An O atom (bonded to 1 In and 3 Zn at 1.99 to 2.12 Å) in amorphous In-Zn oxide (In:Zn = 1:5) (defect-free, quenched sample 6) was studied in r²SCAN (remark: such values missed their lab check; a learned potential made the glass), where its ¹⁷O C_Q equals -3.05 MHz and its ηQ equals 0.77.
Within HSE06 on r2SCAN geometries, an O atom (bonded to 3 Ga; 2.66 Å from the defect) at interstitial H (charge -1; as H on metal; nearest metals Ga at 1.5 Å, Ga at 2.6 Å, Ga at 2.6 Å, Ga at 2.7 Å and Ga at 3.4 Å) in amorphous-phase Ga2O3 (remark: such values missed their lab check; a learned potential made the glass; usually not the lowest form at this charge) is found to have a ¹⁷O C_Q of 5.52 MHz.
An O atom (bonded to 4 In at 2.09 to 2.39 Å) (the higher in coupling of 2 such) in a-In-Zn-O (cation ratio In:Zn = 5:1) (pristine structure from quench run 3) was studied in HSE06 on r2SCAN geometries (remark: such values missed their lab check; a learned potential made the glass), where its ¹⁷O C_Q equals 2.63 MHz.
An O atom (bonded to 3 In and 1 Zn at 2.03 to 2.21 Å) in non-crystalline In–Ga–Zn oxide with [In]:[Ga]:[Zn] = 5:1:6 (pristine structure from quench run 5) was studied in r²SCAN (remark: such values missed their lab check; a learned potential made the glass), where its ¹⁷O C_Q equals -2.22 MHz and its ηQ equals 0.26.
An O atom (bonded to 3 In and 1 Zn; 2.79 Å from the defect) at two interstitial H from a split H2 (charge 0; as one H on metal and a hydroxyl; the metals nearest to either H are Zn at 1.6 Å, Zn at 2.4 Å, In at 2.5 Å, Zn at 2.6 Å and In at 2.7 Å) in a-In-Zn-O (cation ratio In:Zn = 2:1) was studied in LAK on r2SCAN geometries (remark: such values missed their lab check; a learned potential made the glass), where its ¹⁷O C_Q equals 3.60 MHz.
An O atom (bonded to 1 Ga and 2 Zn; 2.96 Å from the defect) at interstitial H (charge -1; as a hydroxyl; nearest metals Ga at 2.5 Å, Zn at 2.6 Å, Ga at 2.7 Å, Zn at 2.7 Å and Zn at 2.9 Å) in a-Ga-Zn-O (cation ratio Ga:Zn = 2:1) was studied in LAK on r2SCAN geometries (remark: such values missed their lab check; a learned potential made the glass; metals trap two of the electrons; includes a lasting rearrangement of the glass), where its ¹⁷O C_Q equals 4.58 MHz.
Within LAK on r2SCAN geometries, an O atom (bonded to 1 In and 3 Zn; 3.39 Å from the defect) at interstitial H (charge +1; as a hydroxyl; nearest metals Zn at 2.2 Å, Zn at 2.5 Å, In at 2.6 Å, In at 2.6 Å and In at 2.8 Å) in a-In-Zn-O (cation ratio In:Zn = 1:2) (remark: such values missed their lab check; a learned potential made the glass) is found to have a ¹⁷O C_Q of 1.71 MHz.
Within HSE06 on r2SCAN geometries, an O atom (bonded to 3 In and 1 Zn; 3.41 Å from the defect) at two interstitial H from a split H2 (charge 0; as one H on metal and a hydroxyl; the metals nearest to either H are Zn at 1.6 Å, Zn at 1.9 Å, Ga at 2.3 Å, Zn at 2.5 Å and In at 2.7 Å) in non-crystalline In–Ga–Zn oxide with [In]:[Ga]:[Zn] = 3:1:2 (remark: such values missed their lab check; a learned potential made the glass; includes a lasting rearrangement of the glass) is found to have a ¹⁷O C_Q of 2.61 MHz.
Within HSE06 on r2SCAN geometries, an O atom (bonded to 1 In, 1 Ga and 2 Zn; 3.64 Å from the defect) at interstitial H (charge -1; as a hydroxyl; nearest metals Zn at 2.2 Å, Zn at 2.4 Å, Zn at 2.5 Å, In at 3.0 Å and In at 3.1 Å) in non-crystalline In–Ga–Zn oxide with [In]:[Ga]:[Zn] = 3:2:1 (remark: such values missed their lab check; a learned potential made the glass; the structure isn't a minimum in HSE06; it may ionize in a larger cell; metals trap two of the electrons, and in HSE06 such forms are almost never as stable as charge +1) is found to have a ¹⁷O C_Q of -2.60 MHz.
An O atom (bonded to 2 Ga and 1 Zn; 2.87 Å from the defect) at an O vacancy holding two H (charge 0; as two H on metals; the missing O was bonded to 1 Ga and 3 Zn; nearest metals Zn at 2.0 Å, Ga at 2.2 Å, Zn at 2.3 Å, Zn at 2.3 Å and Ga at 3.3 Å) in a-Ga-Zn-O (cation ratio Ga:Zn = 1:2) was studied in HSE06 on r2SCAN geometries (remark: such values missed their lab check; a learned potential made the glass), where its ¹⁷O C_Q equals 5.38 MHz.
An O atom (bonded to 3 Ga at 1.88 to 2.01 Å) in a-In-Ga-O (cation ratio In:Ga = 1:5) (pristine structure from quench run 3) was studied in HSE06 on r2SCAN geometries (remark: such values missed their lab check; a learned potential made the glass), where its ¹⁷O C_Q equals 4.01 MHz.
An O atom (bonded to 4 In; 3.99 Å from the defect) at interstitial H (charge -1; as H on metal; nearest metals In at 2.0 Å, In at 2.0 Å, Ga at 3.0 Å, Ga at 3.2 Å and In at 3.5 Å) in a-In-Ga-O (cation ratio In:Ga = 2:1) was studied in LAK on r2SCAN geometries (remark: such values missed their lab check; a learned potential made the glass; usually not the lowest form at this charge; includes a lasting rearrangement of the glass), where its ¹⁷O C_Q equals 2.37 MHz.
Within HSE06 on r2SCAN geometries, an O atom (bonded to 2 Ga and 1 Zn; 3.95 Å from the defect) at an O vacancy holding one H (charge +1; as H on metal; the missing O was bonded to 2 Ga and 1 Zn; nearest metals Ga at 1.7 Å, Zn at 2.1 Å, Ga at 2.4 Å, Zn at 3.5 Å and Zn at 3.6 Å) in amorphous In-Ga-Zn oxide (In:Ga:Zn = 1:1:2) (remark: such values missed their lab check; a learned potential made the glass) is found to have a ¹⁷O C_Q of 5.96 MHz.
An O atom (bonded to 2 Ga and 1 Zn; 2.92 Å from the defect) at an O vacancy (charge +2; the missing O was bonded to 4 Zn; nearest metals Zn at 2.3 Å, Zn at 2.4 Å, Zn at 2.4 Å, Zn at 3.3 Å and Zn at 3.4 Å) in amorphous InGaZnO4 was studied in LAK on r2SCAN geometries (remark: such values missed their lab check; a learned potential made the glass), where its ¹⁷O C_Q equals 4.45 MHz.
An O atom (bonded to 1 In and 3 Zn at 1.95 to 2.16 Å) in non-crystalline In–Ga–Zn oxide with [In]:[Ga]:[Zn] = 2:1:3 (pristine structure from quench run 5) was studied in HSE06 on r2SCAN geometries (remark: such values missed their lab check; a learned potential made the glass), where its ¹⁷O C_Q equals 2.50 MHz.
An O atom (bonded to 1 In and 2 Ga; 3.83 Å from the defect) (the higher in coupling of 2 such) at interstitial H (charge +1; as a hydroxyl; nearest metals Ga at 2.5 Å, In at 2.6 Å, In at 2.6 Å, In at 2.8 Å and Zn at 3.2 Å) in non-crystalline In–Ga–Zn oxide with [In]:[Ga]:[Zn] = 2:3:1 was studied in r²SCAN (remark: such values missed their lab check; a learned potential made the glass; includes a lasting rearrangement of the glass), where its ¹⁷O C_Q equals 5.44 MHz and its ηQ equals 0.38.